Computed values

[RPBE] near-interfacial O vacancy in the am-Al2O3/ZnO(11-20) heterostructure, 0.5 Å into the ZnO from interface 1, total charge 0, reaction: the O vacancy + H2 → 2 H on its cations (remark: one path at one site in one model; the H2 is bound to the site; not checked against measurements): energy of the initial state relative to the neutral site alone and H2 in the gas = 1.18 eV, energy of the transition state relative to the neutral site alone and H2 in the gas = 1.99 eV, energy of the final state relative to the neutral site alone and H2 in the gas = 0.61 eV
[r2SCAN] regular Ga-O bond near the interface of Al2O3 on GaN(0001), 0.1 Å into the amorphous Al2O3 from interface 1, the Ga face, (0001), of GaN against Al2O3, total charge 0, reaction: Ga-O + H2 → Ga-H + H-O (remark: one path at one site in one model; not checked against measurements): energy of the initial state relative to the neutral site alone and H2 in the gas = 0.86 eV, energy of the transition state relative to the neutral site alone and H2 in the gas = 1.73 eV, energy of the final state relative to the neutral site alone and H2 in the gas = 1.49 eV
[RPBE] a regular Ga-O bond near the interface of amorphous HfO2 on amorphous InGaZnO4, 1.4 Å into the amorphous InGaZnO4 from interface 1, total charge 0, reaction: among the atoms of Ga-O + H2, a step that breaks Ga-H, Ga-H and O-H and forms Ga-H, Ga-H and O-H (remark: one path at one site in one model; not checked against measurements): energy of the initial state relative to the neutral site alone and H2 in the gas = 1.65 eV, energy of the final state relative to the neutral site alone and H2 in the gas = 1.22 eV
[RPBE] regular Si–O bond near the interface between amorphous InGaZnO4 and amorphous SiO2 on top of it, 0.1 Å into the amorphous InGaZnO4 from interface 2, total charge 0, reaction: Si-O + H2 → Si-H + H-O (remark: one path at one site in one model; an end point may not be fully relaxed; the path dips below its start; not checked against measurements): energy of the initial state relative to the neutral site alone and H2 in the gas = 0.67 eV
[r²SCAN+rVV10] oxygen vacancy near the a-HfO2/a-Al2O3 interface, 0.1 Å into the amorphous Al2O3 from interface 1, total charge 0, reaction: the O vacancy + H2 → 2 H on its cations (remark: one path at one site in one model; not checked against measurements): energy of the initial state relative to the neutral site alone and H2 in the gas = -0.38 eV, energy of the final state relative to the neutral site alone and H2 in the gas = -1.55 eV
[RPBE] V_O near an interface of HfO2/SiO2/Si(001), 1.1 Å into the amorphous HfO2 from interface 2, the first interface of SiO2 with HfO2, total charge 0, reaction: the O vacancy + H2 → 2 H on its cations (remark: one path at one site in one model; the start was held apart, and is no minimum; the H2 is bound to the site; not checked against measurements): energy of the initial state relative to the neutral site alone and H2 in the gas = 0.98 eV
[HISS] near-interface O vacancy in the nitrided SiO2/4H-SiC system on the polar (0001) and (000-1) faces, 0.4 Å into the amorphous SiO2 from interface 1, the Si face, (0001), of 4H-SiC against nitrided SiO2, total charge 0, reaction: Si-Si + H2 → Si-H + H-Si (remark: one path at one site in one model; may include a change elsewhere in the stack; not checked against measurements): energy of the initial state relative to the neutral site alone and H2 in the gas = 0.05 eV, energy of the transition state relative to the neutral site alone and H2 in the gas = 2.02 eV, energy of the final state relative to the neutral site alone and H2 in the gas = -0.43 eV
[HISS] regular Ge-Ge bond near the Ge(001)/GeO2 interface (nitrided GeO2), 1.1 Å into the Ge from interface 2, total charge 0, reaction: Ge-Ge + H2 → Ge-H + H-Ge (remark: one path at one site in one model; not checked against measurements): energy of the initial state relative to the neutral site alone and H2 in the gas = 0.26 eV, energy of the transition state relative to the neutral site alone and H2 in the gas = 3.17 eV, energy of the final state relative to the neutral site alone and H2 in the gas = 0.98 eV
[HISS] regular Ga-O bond near the interface of Al2O3 on Ga-terminated GaAs(001), 0.6 Å into the amorphous Al2O3 from interface 1, the upper cation-terminated (001) face of GaAs against Al2O3, total charge 0, reaction: Ga-O + H2 → Ga-H + H-O (remark: one path at one site in one model; not checked against measurements): energy of the initial state relative to the neutral site alone and H2 in the gas = 0.61 eV, energy of the transition state relative to the neutral site alone and H2 in the gas = 1.56 eV, energy of the final state relative to the neutral site alone and H2 in the gas = 0.96 eV
[RPBE] an O vacancy near the interface of amorphous Al2O3 on amorphous InGaZnO4, 1.4 Å into the amorphous Al2O3 from interface 2, total charge 0, reaction: the O vacancy + H2 → 2 H on its cations (remark: one path at one site in one model; not checked against measurements): energy of the initial state relative to the neutral site alone and H2 in the gas = 0.66 eV, energy of the transition state relative to the neutral site alone and H2 in the gas = 2.06 eV, energy of the final state relative to the neutral site alone and H2 in the gas = 0.33 eV
[r2SCAN] near-interface V_O, SiO2 on the polar faces of GaN, 3.0 Å into the amorphous SiO2 from interface 1, the Ga face, (0001), of GaN against SiO2, total charge 0, reaction: Si-Si + H2 → Si-H + H-Si (remark: one path at one site in one model; may include a change elsewhere in the stack; not checked against measurements): energy of the initial state relative to the neutral site alone and H2 in the gas = 0.04 eV, energy of the transition state relative to the neutral site alone and H2 in the gas = 2.58 eV, energy of the final state relative to the neutral site alone and H2 in the gas = -0.04 eV
[RPBE] oxygen vacancy near the a-Al2O3/a-InGaZn4O7 interface, 0.2 Å into the amorphous InGaZn4O7 from interface 2, total charge 0, reaction: the O vacancy + H2 → 2 H on its cations (remark: one path at one site in one model; not checked against measurements): energy of the initial state relative to the neutral site alone and H2 in the gas = 0.69 eV, energy of the transition state relative to the neutral site alone and H2 in the gas = 1.49 eV, energy of the final state relative to the neutral site alone and H2 in the gas = 0.56 eV
[r²SCAN+rVV10] regular Zn–O bond near the interface between amorphous In3GaZn2O8 and amorphous HfO2 on top of it, 0.9 Å into the amorphous HfO2 from interface 1, total charge 0, reaction: Zn-O + H2 → Zn-H + H-O (remark: one path at one site in one model; the bonds that change differ from those named; not checked against measurements): energy of the initial state relative to the neutral site alone and H2 in the gas = 0.18 eV, energy of the transition state relative to the neutral site alone and H2 in the gas = 1.23 eV, energy of the final state relative to the neutral site alone and H2 in the gas = 0.38 eV
[r²SCAN+rVV10] ordinary Si-Si bond close to the interface of SiO2 with Si0.5Ge0.5(001) coherently strained to Si, 1.6 Å into the Si0.5Ge0.5 from interface 1, total charge 0, reaction: Si-Si + H2 → Si-H + H-Si (remark: one path at one site in one model; the reactants have a lower arrangement; not checked against measurements): energy of the initial state relative to the neutral site alone and H2 in the gas = 0.71 eV
[HISS] regular Al-O bond near the interface of orthorhombic Hf0.5Zr0.5O2(100) on amorphous Al2O3, 1.1 Å into the amorphous Al2O3 from interface 1, total charge 0, reaction: Al-O + H2 → Al-H + H-O (remark: one path at one site in one model; not checked against measurements): energy of the initial state relative to the neutral site alone and H2 in the gas = 1.94 eV, energy of the transition state relative to the neutral site alone and H2 in the gas = 2.64 eV, energy of the final state relative to the neutral site alone and H2 in the gas = 2.08 eV
[HSE06] a regular In-O bond near the interface of amorphous Al2O3 on amorphous In3GaZn2O8, 3.3 Å into the amorphous In3GaZn2O8 from interface 2, total charge 0, reaction: In-O + H2 → In-H + H-O (remark: one path at one site in one model; the bonds that change differ from those named; an end point may not be fully relaxed; not checked against measurements): energy of the initial state relative to the neutral site alone and H2 in the gas = 0.60 eV
[RPBE] a regular Si-O bond near the interface of amorphous ZrO2 on amorphous SiO2, 1.4 Å into the amorphous SiO2 from interface 1, total charge 0, reaction: Si-O + H2 → Si-H + H-O (remark: one path at one site in one model; not checked against measurements): energy of the initial state relative to the neutral site alone and H2 in the gas = 0.28 eV, energy of the transition state relative to the neutral site alone and H2 in the gas = 4.15 eV
[r2SCAN] oxygen vacancy near the a-HfO2/a-SiO2 interface, 2.0 Å into the amorphous HfO2 from interface 1, total charge 0, reaction: among the atoms of the O vacancy + H2, a step that breaks Hf-H, Hf-O, Hf-H, Hf-O, Hf-O and Hf-H and forms Hf-O, Hf-H, Hf-O, Hf-O, Hf-O, Hf-O, Hf-H, Hf-H and O-Si (remark: one path at one site in one model; may include a change elsewhere in the stack; the start was held apart, and is no minimum; the start differs between HSE06 and r2SCAN; not checked against measurements): energy of the initial state relative to the neutral site alone and H2 in the gas = 0.17 eV
[RPBE] oxygen vacancy near the a-HfO2/a-InGa3Zn2O8 interface, 5.5 Å into the amorphous HfO2 from interface 2, total charge 0, reaction: the O vacancy + H2 → 2 H on its cations (remark: one path at one site in one model; the start was held apart, and is no minimum; the H2 is bound to the site; may include a change elsewhere in the stack; not checked against measurements): energy of the initial state relative to the neutral site alone and H2 in the gas = 1.16 eV
[RPBE] O vacancy near the interface of nitrided SiO2 on Si(001), 0.2 Å into the amorphous SiO2 from interface 1, total charge 0, reaction: Si-Si + H2 → Si-H + H-Si (remark: one path at one site in one model; an end point may not be fully relaxed; not checked against measurements): energy of the initial state relative to the neutral site alone and H2 in the gas = 0.96 eV, energy of the transition state relative to the neutral site alone and H2 in the gas = 2.35 eV, energy of the final state relative to the neutral site alone and H2 in the gas = 0.77 eV
[RPBE] regular Si-O bond near the interface of SiO2 on Si0.75Ge0.25(001) strained to Si, 0.6 Å into the Si0.75Ge0.25 from interface 1, total charge 0, reaction: Si-O + H2 → Si-H + H-O (remark: one path at one site in one model; the reactants have a lower arrangement; not checked against measurements): energy of the initial state relative to the neutral site alone and H2 in the gas = 0.57 eV
[HSE06] oxygen vacancy near the a-Al2O3/a-SiO2 interface, 6.1 Å into the amorphous SiO2 from interface 1, total charge 0, reaction: among the atoms of Si-Si + H2, a step that breaks H-H and forms Si-H and Si-H (remark: one path at one site in one model; may include a change elsewhere in the stack; not checked against measurements): energy of the initial state relative to the neutral site alone and H2 in the gas = 0.01 eV, energy of the final state relative to the neutral site alone and H2 in the gas = -2.99 eV
[r²SCAN+rVV10] a regular Si-Ge bond near the interface of SiO2 on Ge(001), 0.2 Å into the amorphous SiO2 from interface 2, total charge 0, reaction: Si-Ge + H2 → Si-H + H-Ge (remark: one path at one site in one model; the reactants have a lower arrangement; not checked against measurements): energy of the initial state relative to the neutral site alone and H2 in the gas = -0.01 eV
[HISS] a regular Al-O bond near the interface of amorphous Al2O3 on amorphous InGa3Zn2O8, 1.9 Å into the amorphous Al2O3 from interface 1, total charge 0, reaction: Al-O + H2 → Al-H + H-O (remark: one path at one site in one model; not checked against measurements): energy of the initial state relative to the neutral site alone and H2 in the gas = 1.69 eV, energy of the transition state relative to the neutral site alone and H2 in the gas = 2.59 eV, energy of the final state relative to the neutral site alone and H2 in the gas = 2.46 eV